- Zr4N3 (100) surface in #139, slab thickness = 9.1 Å: PET-OMat-S (machine-learned potential) γ_surf 1.4 J m⁻²